Computed values

Q: What does r2SCAN meta-GGA give for Li₂YScC₂ (R3m)?
A: The mean sound velocity (Debye average) is 4.34 km/s, the max. P-wave velocity VP over all directions is 8.17 km/s, the min. single-crystal sound speed (all directions) is 3.24 km/s, the polycrystalline acoustic impedance is 24.3 MRayl and the minimum lattice thermal conductivity at 300 K (Cahill model) is 1.18 W m-1 K-1.

Q: What does r2SCAN meta-GGA give for SiTe₂O₈ (P-1)?
A: The mean sound velocity (Debye average) is 4.62 km/s, the max. P-wave velocity VP over all directions is 8.12 km/s, the min. single-crystal sound speed (all directions) is 3.41 km/s, the polycrystalline acoustic impedance is 33.4 MRayl and the minimum lattice thermal conductivity at 300 K (Cahill model) is 1.28 W m-1 K-1.

Task: estimate the r2SCAN meta-GGA result for MgO (magnesium oxide) (Fm-3m).
Answer: mean sound velocity (Debye average) 6.73 km/s, max. P-wave velocity VP over all directions 10.22 km/s, min. single-crystal sound speed (all directions) 5.49 km/s, polycrystalline acoustic impedance 35.4 MRayl and minimum lattice thermal conductivity at 300 K (Cahill model) 1.73 W m-1 K-1

Task: estimate the r2SCAN meta-GGA result for TiO₂ (titanium dioxide) (C2/m).
Answer: mean sound velocity (Debye average) 3.42 km/s, max. P-wave velocity VP over all directions 9.47 km/s, min. single-crystal sound speed (all directions) 2.09 km/s, polycrystalline acoustic impedance 21.5 MRayl and minimum lattice thermal conductivity at 300 K (Cahill model) 1.12 W m-1 K-1

Task: estimate the r2SCAN meta-GGA result for GaSCl (P2₁3).
Answer: mean sound velocity (Debye average) 1.60 km/s, max. P-wave velocity VP over all directions 2.73 km/s, min. single-crystal sound speed (all directions) 1.07 km/s, polycrystalline acoustic impedance 7.1 MRayl and minimum lattice thermal conductivity at 300 K (Cahill model) 0.34 W m-1 K-1

Task: estimate the r2SCAN+rVV10 result for In7As5S3 (R3m).
Answer: mean sound velocity (Debye average) 2.38 km/s, max. P-wave velocity VP over all directions 4.28 km/s, min. single-crystal sound speed (all directions) 1.70 km/s, polycrystalline acoustic impedance 20.1 MRayl and minimum lattice thermal conductivity at 300 K (Cahill model) 0.48 W m-1 K-1

Task: estimate the r2SCAN meta-GGA result for β-boron oxide.
Answer: mean sound velocity (Debye average) 8.10 km/s, max. P-wave velocity VP over all directions 12.88 km/s, min. single-crystal sound speed (all directions) 6.64 km/s, polycrystalline acoustic impedance 35.3 MRayl and minimum lattice thermal conductivity at 300 K (Cahill model) 1.92 W m-1 K-1

Task: estimate the r2SCAN meta-GGA result for CoRu₃Sb₉Te₃ (R3).
Answer: mean sound velocity (Debye average) 3.20 km/s, max. P-wave velocity VP over all directions 5.14 km/s, min. single-crystal sound speed (all directions) 2.70 km/s, polycrystalline acoustic impedance 37.5 MRayl and minimum lattice thermal conductivity at 300 K (Cahill model) 0.65 W m-1 K-1

Q: What does r2SCAN+U give for K₅CuO₂(O₂) (Cc)?
A: The mean sound velocity (Debye average) is 2.10 km/s, the max. P-wave velocity VP over all directions is 4.41 km/s, the min. single-crystal sound speed (all directions) is 1.44 km/s, the polycrystalline acoustic impedance is 9.5 MRayl and the minimum lattice thermal conductivity at 300 K (Cahill model) is 0.52 W m-1 K-1.

Task: estimate the r2SCAN meta-GGA result for YNbN2 (P63/mmc).
Answer: mean sound velocity (Debye average) 5.35 km/s, max. P-wave velocity VP over all directions 8.56 km/s, min. single-crystal sound speed (all directions) 4.65 km/s, polycrystalline acoustic impedance 58.0 MRayl and minimum lattice thermal conductivity at 300 K (Cahill model) 1.40 W m-1 K-1

Q: What does r2SCAN meta-GGA give for Al2Si2O7 (P-1)?
A: The mean sound velocity (Debye average) is 5.79 km/s, the max. P-wave velocity VP over all directions is 10.51 km/s, the min. single-crystal sound speed (all directions) is 4.44 km/s, the polycrystalline acoustic impedance is 29.6 MRayl and the minimum lattice thermal conductivity at 300 K (Cahill model) is 1.57 W m-1 K-1.

Q: What does r2SCAN+U give for delafossite CuAlO2 (R-3m)?
A: The mean sound velocity (Debye average) is 4.32 km/s, the max. P-wave velocity VP over all directions is 10.71 km/s, the min. single-crystal sound speed (all directions) is 2.63 km/s, the polycrystalline acoustic impedance is 39.0 MRayl and the minimum lattice thermal conductivity at 300 K (Cahill model) is 1.43 W m-1 K-1.

Task: estimate the r2SCAN+U result for NiPd4O5 (P42/m).
Answer: mean sound velocity (Debye average) 2.57 km/s, max. P-wave velocity VP over all directions 6.95 km/s, min. single-crystal sound speed (all directions) 1.59 km/s, polycrystalline acoustic impedance 42.2 MRayl and minimum lattice thermal conductivity at 300 K (Cahill model) 0.94 W m-1 K-1

Task: estimate the r2SCAN+U result for CuRhO₂ (P6₃/mmc).
Answer: mean sound velocity (Debye average) 2.83 km/s, max. P-wave velocity VP over all directions 7.65 km/s, min. single-crystal sound speed (all directions) 1.81 km/s, polycrystalline acoustic impedance 41.2 MRayl and minimum lattice thermal conductivity at 300 K (Cahill model) 1.02 W m-1 K-1

Q: What does r2SCAN+rVV10 give for Cs2Ag2Cu2TaVTe8 (P21)?
A: The mean sound velocity (Debye average) is 1.40 km/s, the max. P-wave velocity VP over all directions is 2.72 km/s, the min. single-crystal sound speed (all directions) is 0.88 km/s, the polycrystalline acoustic impedance is 13.7 MRayl and the minimum lattice thermal conductivity at 300 K (Cahill model) is 0.26 W m-1 K-1.

Q: What does r2SCAN meta-GGA give for Na₄Ca₄Mn₈Sn₃Sb₅ (P4mm) (remark: metallic, and in good metals electrons carry most of the heat)?
A: The mean sound velocity (Debye average) is 2.57 km/s, the max. P-wave velocity VP over all directions is 4.30 km/s, the min. single-crystal sound speed (all directions) is 2.12 km/s, the polycrystalline acoustic impedance is 18.3 MRayl and the minimum lattice thermal conductivity at 300 K (Cahill model) is 0.54 W m-1 K-1.

Task: estimate the r2SCAN meta-GGA result for Mg₂Sn(CN₂)N₂ (P-3m1).
Answer: mean sound velocity (Debye average) 3.16 km/s, max. P-wave velocity VP over all directions 9.28 km/s, min. single-crystal sound speed (all directions) 1.47 km/s, polycrystalline acoustic impedance 30.7 MRayl and minimum lattice thermal conductivity at 300 K (Cahill model) 1.22 W m-1 K-1

Task: estimate the r2SCAN+U result for VOF (vanadium(III) oxyfluoride) (I4/m).
Answer: mean sound velocity (Debye average) 3.23 km/s, max. P-wave velocity VP over all directions 8.10 km/s, min. single-crystal sound speed (all directions) 1.46 km/s, polycrystalline acoustic impedance 22.2 MRayl and minimum lattice thermal conductivity at 300 K (Cahill model) 1.02 W m-1 K-1

Q: What does r2SCAN meta-GGA give for Li₃Ag₅Si₄P₈ (P2)?
A: The mean sound velocity (Debye average) is 3.22 km/s, the max. P-wave velocity VP over all directions is 6.21 km/s, the min. single-crystal sound speed (all directions) is 2.14 km/s, the polycrystalline acoustic impedance is 23.1 MRayl and the minimum lattice thermal conductivity at 300 K (Cahill model) is 0.82 W m-1 K-1.

Task: estimate the r2SCAN meta-GGA result for MgGeN₂ (magnesium germanium nitride) (I-42d).
Answer: mean sound velocity (Debye average) 4.86 km/s, max. P-wave velocity VP over all directions 8.81 km/s, min. single-crystal sound speed (all directions) 3.03 km/s, polycrystalline acoustic impedance 35.2 MRayl and minimum lattice thermal conductivity at 300 K (Cahill model) 1.38 W m-1 K-1

Q: What does r2SCAN meta-GGA give for Pt2TiO6 (C2/m)?
A: The mean sound velocity (Debye average) is 2.76 km/s, the max. P-wave velocity VP over all directions is 7.30 km/s, the min. single-crystal sound speed (all directions) is 1.07 km/s, the polycrystalline acoustic impedance is 47.9 MRayl and the minimum lattice thermal conductivity at 300 K (Cahill model) is 1.03 W m-1 K-1.

Q: What does r2SCAN meta-GGA give for TlGeTaO₅ (Pna2₁)?
A: The mean sound velocity (Debye average) is 2.78 km/s, the max. P-wave velocity VP over all directions is 4.69 km/s, the min. single-crystal sound speed (all directions) is 2.06 km/s, the polycrystalline acoustic impedance is 30.4 MRayl and the minimum lattice thermal conductivity at 300 K (Cahill model) is 0.77 W m-1 K-1.

Q: What does r2SCAN meta-GGA give for KAuO₂ (potassium aurate) (Pmmm)?
A: The mean sound velocity (Debye average) is 1.90 km/s, the max. P-wave velocity VP over all directions is 6.17 km/s, the min. single-crystal sound speed (all directions) is 1.04 km/s, the polycrystalline acoustic impedance is 25.2 MRayl and the minimum lattice thermal conductivity at 300 K (Cahill model) is 0.62 W m-1 K-1.

Task: estimate the r2SCAN+U result for LiCuO₂ (P6₃/m).
Answer: mean sound velocity (Debye average) 1.89 km/s, max. P-wave velocity VP over all directions 8.87 km/s, min. single-crystal sound speed (all directions) 1.13 km/s, polycrystalline acoustic impedance 13.1 MRayl and minimum lattice thermal conductivity at 300 K (Cahill model) 0.76 W m-1 K-1